Computed values

SnSi$_{2}$N$_{4}$ [Pm, monoclinic]; GFN1-xTB (tight binding); atomic volume: 11.7 Å³ per atom
SrPd$_{2}$P$_{4}$ [I4/mmm, tetragonal]; optB88-vdW; atomic volume: 19.8 Å³ per atom
Pt$_{2}$Si$_{3}$ [P6$_{3}$/mmc, hexagonal]; DFT-PBEsol; atomic volume: 15.8 Å³ per atom
Co$_{3}$Rh$_{2}$PtNi$_{2}$ [Cm, monoclinic]; DFT-r2SCAN; atomic volume: 12.3 Å³ per atom
Mg$_{4}$NiAu$_{2}$ [R-3m, rhombohedral]; DFT-r2SCAN; atomic volume: 18.0 Å³ per atom
Ta$_{7}$Ir$_{6}$ [R-3m, rhombohedral]; DFT-PBEsol; atomic volume: 16.2 Å³ per atom
FrKI$_{2}$ [R-3m, rhombohedral]; DFT-r2SCAN; atomic volume: 52.9 Å³ per atom
Pd$_{5}$Ag$_{2}$CuAuSn$_{3}$ [Cm, monoclinic]; DFT-PBEsol; atomic volume: 16.4 Å³ per atom
TaNbMnRu$_{3}$ [I4/mmm, tetragonal]; DFT-PBEsol; atomic volume: 14.8 Å³ per atom
MgTl$_{2}$SiTe$_{3}$Se [Cm, monoclinic]; PET-OMat-S (machine-learned potential); atomic volume: 32.1 Å³ per atom
K2MgCoH6 [P-3m1]; r2SCAN+rVV10; atomic volume: 13.6 Å³ per atom
La$_{12}$Ag$_{2}$AuZn$_{6}$Al$_{3}$ [C2/m, monoclinic]; DFT-r2SCAN; atomic volume: 27.1 Å³ per atom
TaFe$_{2}$Pt [I-4m2, tetragonal]; MACE-MPA-0 (machine-learned potential); atomic volume: 14.2 Å³ per atom
MgPb4S2Se3 [R3m]; DFT-PBEsol; atomic volume: 25.7 Å³ per atom
Zr$_{3}$RhCo$_{2}$Ga$_{3}$ [P-62m, hexagonal]; DFT-PBEsol; atomic volume: 15.6 Å³ per atom
Pt$_{2}$Ag$_{3}$ [I4/mmm, tetragonal]; SevenNet-l3i5 (machine-learned potential); atomic volume: 16.9 Å³ per atom
ScZr$_{2}$Zn$_{6}$ [P6/mmm, hexagonal]; DFT-r2SCAN; atomic volume: 17.1 Å³ per atom
SnGe$_{2}$Te$_{3}$ [P3m1, trigonal]; r2SCAN+rVV10; atomic volume: 29.0 Å³ per atom
TiV$_{5}$W$_{6}$ [Immm, orthorhombic]; PET-OMAD-S (machine-learned potential); atomic volume: 14.4 Å³ per atom
SrInGaS4 [I222]; DFT-r2SCAN; atomic volume: 25.0 Å³ per atom
NiAu$_{4}$ [I4/m, tetragonal]; DFT-PBEsol; atomic volume: 15.7 Å³ per atom
ordered MgS$_{0.2}$Te$_{0.8}$ [Imm2, orthorhombic]; PET-MAD-S 1.6 (machine-learned potential); atomic volume: 31.2 Å³ per atom
CoMg$_{3}$Zn$_{5}$ [P-62m, hexagonal]; DFT-PBEsol; atomic volume: 15.3 Å³ per atom
rhombohedral perovskite BiAlO$_{3}$; SevenNet-0 (machine-learned potential); atomic volume: 11.3 Å³ per atom
MgCd2S2Te [Cm]; SevenNet-0 (machine-learned potential); atomic volume: 28.2 Å³ per atom
SrGe$_{2}$I$_{3}$Br$_{3}$ [Cm, monoclinic]; rev-vdW-DF2; atomic volume: 35.4 Å³ per atom
ZnCP$_{2}$ [I-42d, tetragonal]; DFT-HSE06; atomic volume: 24.9 Å³ per atom
Zr$_{2}$ZnIn [P4/mmm, tetragonal]; PET-MAD-S 1.6 (machine-learned potential); atomic volume: 20.1 Å³ per atom
AlB2-type BaGa$_{2}$; DFT-r2SCAN; atomic volume: 28.9 Å³ per atom
Ta$_{8}$Pb [I4/mmm, tetragonal]; DFT-PBEsol; atomic volume: 18.3 Å³ per atom
Ba$_{2}$Ag [I4/mmm, tetragonal]; DFT-r2SCAN; atomic volume: 43.7 Å³ per atom
Sc$_{4}$InC$_{2}$S [P-6m2, hexagonal]; DFT-PBEsol; atomic volume: 16.6 Å³ per atom